Calculated properties

DFT-r2SCAN run on (100) Ca2LaReO12P2 surface (I41/amd, #141) finished: ionization potential = 6.75 eV
DFT-r2SCAN run on (101) Hf2RbN3 surface (I4/mmm, #139) finished: ionization potential = 2.90 eV